First-principles data

[PET-OMAD-S+D3(BJ) (machine-learned potential)] In3Ga5Te2Se2S4 (space group P3m1): volume = 24 Å^3/atom